Computed values

Calculations on hexagonal tungsten triselenide (P6/mmm, #191) with PBE+D3(BJ) yield a DOS within ~0.4 eV of E$_F$ of 0.744 states/eV per atom and a total-energy difference E − E_P$\bar{4}$21m of 137.9 meV atom⁻¹. Calculations on Ti2MoAlC2 (P63mc) with DFT (LDA) (remark: doubtful: it includes the strain energy of another functional's geometry) yield a formation enthalpy of -0.7 eV atom⁻¹.